Simulation summary

- Al2SSe2 (Imm2, No. 44): GGA-PBEsol compression modulus 31 GPa